Calculated properties

Nb2WMoSe8 [Pmm2], -1.5% uniaxial strain along [001]
functional: PBE+D3(BJ)
elastic strain energy: 2.304 meV per atom
σ_uniaxial (tensile > 0): -2.402 GPa